First-principles data

indium phosphide, gallium substituting for phosphorus, charge +4, atom: In with 3 P at 2.49 to 2.55 Å and 1 Ga at 3.07 Å, 3.0 Å from the defect by r²SCAN ΔSCF (remark: such values missed their lab check, which had only other elements; one k-point can split like atoms by about 0.3 eV) → core-level In 3d binding-energy shift (relative to the perfect crystal) 1.34 eV, initial-state part of the In 3d shift (relative to the perfect crystal) 1.48 eV, final-state (screening) part of the In 3d shift (relative to the perfect crystal) -0.14 eV
amorphous In-Ga-Zn oxide (In:Ga:Zn = 1:4:1), In atom (with a share of the trapped electrons; neighbours O at 2.23, 2.33, 2.41 and 2.53 Å; nearest metal Ga at 3.05 Å; 3.9 Å from the defect) at interstitial H (charge -1; as a hydroxyl; nearest metals Ga at 2.3 Å, Ga at 2.5 Å, Ga at 2.5 Å, Ga at 2.6 Å and Ga at 2.7 Å) by LAK ΔSCF on r²SCAN geometries (remark: not checked against measurements; a learned potential made the glass; it may ionize in a larger cell; metals trap two of the electrons, and in HSE06 such forms are almost never as stable as charge +1; without the cell's charged background, about 0.2 eV higher per unit of positive charge) → core-level In 3d binding-energy shift (relative to its element's mean in the defect-free film) -0.72 eV